{"formula": "Al₄P₂AsSb", "sg": "R3m", "case": "neutral As on the Al site (As_{Al}) (next to 4 P), supercell size: 32 atoms, reference: pure elements", "xc": "r²SCAN", "defect formation energy [eV]": 2.75}
{"formula": "Al₆Cu₂Mo₂Ta", "sg": "Cm", "case": "neutral missing Al atom (v_{Al}) (next to 6 Al, 2 Cu, 3 Mo and 1 Ta), supercell size: 33 atoms, reference: pure elements", "xc": "r²SCAN", "remark": "doubtful: it includes the strain energy of another functional's geometry", "defect formation energy [eV]": 2.46}
{"formula": "GaInCu₂S₄", "sg": "I-4", "case": "neutral Ga on the In site (Ga_{In}), supercell size: 32 atoms, reference: pure elements", "xc": "GGA-PBE", "defect formation energy [eV]": -0.27}
{"formula": "SiGe", "sg": "Pmma", "case": "neutral Ge vacancy, 32-atom cell, Ge-rich", "xc": "PET-OMat-S (machine-learned potential)", "defect formation energy [eV]": 3.00}
{"formula": "HfZrBa₂O₆", "sg": "P4/mmm", "case": "neutral missing Ba atom (v_{Ba}), supercell size: 30 atoms, reference: pure elements", "xc": "GGA-PBE", "defect formation energy [eV]": 8.14}
{"formula": "SnPb₃Mg₂S₆", "sg": "P3m1", "case": "neutral missing Mg atom (v_{Mg}) (site 1 of 2), supercell size: 36 atoms, reference: pure elements", "xc": "GGA-PBEsol", "defect formation energy [eV]": 3.04}
{"formula": "SnSi₂Ge₃", "sg": "I-4m2", "case": "neutral missing Si atom (v_{Si}), +1% biaxial (001) strain, 54-atom supercell, elemental reference states", "xc": "PET-MAD-S 1.6 (machine-learned potential)", "defect formation energy [eV]": 2.49}
{"formula": "rhombohedral Sb2Te3", "sg": "R-3m", "case": "neutral Sb interstitial, 35-atom cell, Sb-rich", "xc": "r2SCAN+D3(BJ)", "remark": "doubtful", "defect formation energy [eV]": 2.09}